HCOOH* → HCO* + OH* on the Ru(0001) surface with 1.3 (Cp) nm⁻² preadsorbed, 1.59 nm² cell by harmonic transition-state theory on RPBE//rev-vdW-DF2 -> log10 of the forward rate constant in s⁻¹ (200 °C) 7.0, log10 of the forward rate constant in s⁻¹ (300 °C) 7.9, log10 of the forward rate constant in s⁻¹ (400 °C) 8.6
reaction Rh(CH2CHCHCH2)(Cp)* + H* → Rh(CH2CHCHCH2)* + CpH* on Rh(100) by harmonic transition-state theory on optB88-vdW//rev-vdW-DF2 (remark: the same calculation in rev-vdW-DF2 missed its lab check on barriers; an adsorbate's ring lies on the surface, and has nearly left its metal; the saddle is only one stage's, and another may be higher; DFT didn't follow the whole path) -> log10 of the forward rate constant in s⁻¹ (200 °C, per site at unit coverages) 2.7, log10 of the forward rate constant in s⁻¹ (300 °C, per site at unit coverages) 4.5, log10 of the forward rate constant in s⁻¹ (400 °C, per site at unit coverages) 5.7
MoCl4* dissociation to MoCl3* + Cl* on NH/Mo(110) with 7.1 NH species/nm², 1.12 nm² cell by harmonic transition-state theory on rev-vdW-DF2 (remark: this method missed its lab check on clean surfaces' barriers; the layer rearranges into a higher form than its reference, and a lower one may exist; it may split as it lands; the layer has a lower arrangement that the search missed; the search may have missed a lower arrangement of the layer; may be too fast, as any rise to the separated fragments isn't counted) -> log10 of the forward rate constant in s⁻¹ (200 °C) 9.4, log10 of the forward rate constant in s⁻¹ (300 °C) 9.9, log10 of the forward rate constant in s⁻¹ (400 °C) 10.3
the reaction Al(CH3)3* → Al(CH3)2* + CH3* on Al/Ru-terminated RuAl(110) by harmonic transition-state theory on optB88-vdW//rev-vdW-DF2 (remark: the same calculation in rev-vdW-DF2 missed its lab check on barriers; further bonds break past the saddle) -> log10 of the forward rate constant in s⁻¹ (200 °C) 11.2, log10 of the forward rate constant in s⁻¹ (300 °C) 11.4, log10 of the forward rate constant in s⁻¹ (400 °C) 11.5, log10 of the backward rate constant in s⁻¹ (300 °C, per site at unit coverages) 8.4, log10 of the reaction probability per collision from the gas (300 °C) 0.0